| formula | symmetry | functional | calculated band gap [eV] |
|---|---|---|---|
| BaSrRhGe | R3m | SCAN | 0.00 |
| CH₃F | P2₁/c | rVV10 | 6.68 |